First-principles data

Ta8Zr3Nb (C2/m) was studied in HSE06 hybrid DFT, where its theoretical band gap equals 0.0 eV.
Within HSE06 hybrid DFT, AuCoNa2O4 (No. 8) ((100) plane strained biaxially by +0.75%) is found to have a theoretical band gap of 3.7 eV.
Within Hartree-Fock, InO8RbW2 (No. 164) is found to have a theoretical band gap of 14.2 eV.
Within optB88-vdW, Ga2AlPSb2 (Imm2) (on the lattice of Ga2AlPAs2) is found to have a theoretical band gap of 0.5 eV.
Within vdW-DF, MoS2 (No. 166) (in the HfS2 lattice) is found to have a theoretical band gap of 0.0 eV.
IrRbS2 (No. 164) (in the KIrS2 lattice) was studied in DD-r²SCANH, where its theoretical band gap equals 2.5 eV.
Within optB88-vdW, Au2InPd2 (No. 12) is found to have a theoretical band gap of 0.0 eV.
Within DFT (PBEsol), AgBa2Fe (No. 160) (in the Ba2FeLi lattice) is found to have a theoretical band gap of 0.0 eV.
Mo3Rh (No. 223) was studied in TM, where its theoretical band gap equals 0.0 eV.
Within RS-DDH, orthorhombic tridymite (O2Si) (No. 20) (pressure: 1.5 GPa) is found to have a theoretical band gap of 10.2 eV. As measured, O2Si (phase not stated) at ambient pressure has a band gap of 9.0 eV (300 K).
Within HSE06 hybrid DFT, Pd2AuSn2 (P3m1) (at 3 GPa) is found to have a theoretical band gap of 0.0 eV.
RhRu (No. 187) was studied in HSE06 hybrid DFT, where its theoretical band gap equals 0.0 eV.
Li2N9Na (No. 12) was studied in HSE06 hybrid DFT, where its theoretical band gap equals 5.0 eV.
Cd2Mg2STe3 (No. 8) (pressure: 1 GPa) was studied in HSE06 hybrid DFT, where its theoretical band gap equals 2.1 eV.
hexagonal GeSb4Te7 (No. 164) (+1.5% strain along [11-20], no Poisson relaxation) was studied in MGGAC, where its theoretical band gap equals 0.5 eV. In the lab, GeSb4Te7 (amorphous) shows an optical gap of 0.5 eV (film, optical transmission).
Within HISS, FeO7P2Zn (No. 1) is found to have a theoretical band gap of 5.5 eV.
Ag2HgGeS4 (I-4) was studied in HSE06 hybrid DFT, where its theoretical band gap equals 1.6 eV.
Al4As3P (No. 160) ((0001) plane strained biaxially by -1%) was studied in mBJ, where its theoretical band gap equals 2.0 eV.
Within DSH, Te4Sb3AsBr4 (Cm) is found to have a theoretical band gap of 1.2 eV.
Within r²SCAN+SOC, CaGaTiZn (No. 216) is found to have a theoretical band gap of 0.0 eV.
BaCu2GaS4 (No. 121) was studied in HSE06 hybrid DFT, where its theoretical band gap equals 0.0 eV.
LaSe4Ta (No. 36) was studied in B3PW91, where its theoretical band gap equals 1.0 eV.
CoFeGe2Sc (No. 22) was studied in HSE06 hybrid DFT, where its theoretical band gap equals 0.0 eV.
Sr2Ca2MgCdAs2Sb2 (Cm) was studied in DD-r²SCANH, where its theoretical band gap equals 1.7 eV.
HgHfCl6 (R-3) (+4.5% uniaxial strain along [0001]) was studied in HISS, where its theoretical band gap equals 3.9 eV.
AgMgY4 (No. 123) was studied in r²SCAN-L, where its theoretical band gap equals 0.0 eV.
Within M06-2X, Ga2Al4P3As3 (P-4m2) is found to have a theoretical band gap of 3.9 eV.
Within r2SCAN meta-GGA, Sc2RuPd (P4/mmm) (on the lattice of Sc2RuNi) is found to have a theoretical band gap of 0.0 eV.
Within r²SCAN+SOC, HfNi2Si2 (No. 139) (in the TiNi2Si2 lattice) is found to have a theoretical band gap of 0.0 eV.
Within DD-RSH-CAM, Al2MgO6Ti (No. 146) (-2.4% strain applied along the [0001] axis) is found to have a theoretical band gap of 7.2 eV.
Within rSCAN, CuSn3Sr (No. 107) is found to have a theoretical band gap of 0.0 eV.
CdZnAl4O8 (R3m) was studied in optPBE-vdW, where its theoretical band gap equals 2.4 eV.